Crystal; Symmetry; System; Functional; Remark; Result
ordered Sr0.5Ca0.5IrSi; P4mm; neutral V_Ir center, 24-atom cell, μ_i = μ_i(pure element); PBEsol; -; formation energy 2.41 eV
Al6RhGe2; P31m; neutral Rh_Ge center, supercell size: 54 atoms; WC; -; density of states within about 0.4 eV of the Fermi level 0.269 states/eV per atom
NiCo2TaSi5; P3m1; -; PBEsol; -; formation energy -0.51 eV/atom
SrRuPb2O6; P21/c; -; PBEsol; -; formation energy -1.46 eV/atom
Sc2Ge; P4/nmm; (001) face, thickness t = 22.3 Å; HSE06; doubtful: it includes the strain energy of another functional's geometry; surface energy 0.99 J/m2
VTe2; P-3m1; Zr substituting for V, 1 in 9; PET-OMat-S (machine-learned potential); doubtful: it includes the strain energy of another functional's geometry; substitution energy -1.54 eV
Sn2GaSb; I-42d; (110) face, thickness t = 6.7 Å; r²SCAN; -; surface energy 0.59 J/m2
RuAsSe; P21; (100) face, thickness t = 11.2 Å; r²SCAN+rVV10; -; ionization potential 5.27 eV
Mg3Y3PdCuAl; P3; neutral Mg interstitial, 27-atom cell; HSE06; -; density of states within about 0.4 eV of the Fermi level 0.530 states/eV per atom
Tl3OAt; P63/mmc; (11-20) face, thickness t = 10.8 Å; r²SCAN; -; ionization potential 4.94 eV
RuKTeO6; P312; -; HSE06; not the ground state; "lattice constant a 5.171 Å; lattice constant c 6.045 Å; density 4.314 g/cm³; mean distance to the nearest neighbour 2.026 Å; shortest distance between two atoms 1.931 Å"
ZrBaP2; R-3m; neutral V_Zr center, supercell size: 28 atoms; r²SCAN+SOC; doubtful: the average over energy may be far from the value at the Fermi level itself, and can even change the other way; density of states within about 0.4 eV of the Fermi level 0.478 states/eV per atom